LaPdAl4 (Pmma) | DFT-r2SCAN | volume: 19 Å³ per atom
TaV3B4 (No. 25) | DFT-PBE | volume: 10 Å³ per atom
MnMo2O4 (No. 166) | r2SCAN+U | volume: 13 Å³ per atom
C8H6O4S2 (P-1) | r2SCAN+D4 | volume: 11 Å³ per atom
Ba4InNbO8 (No. 65) | DFT-r2SCAN | volume: 17 Å³ per atom
Li2PdTl (No. 139) | DFT-r2SCAN | volume: 16 Å³ per atom
Fe2Ni2PdPt3 (Pmmm) | DFT-r2SCAN | volume: 13 Å³ per atom
iridium diphosphide (No. 14) | DFT-r2SCAN | volume: 15 Å³ per atom
SrCaAl4O8 (Imm2) | DFT-r2SCAN | volume: 13 Å³ per atom
ScPt2Al (No. 62) | DFT-r2SCAN | volume: 16 Å³ per atom
Ca3Cu2O4Br2 (No. 139) | r2SCAN+rVV10 | volume: 16 Å³ per atom
CaTi2O5 (No. 63) | DFT-r2SCAN | volume: 13 Å³ per atom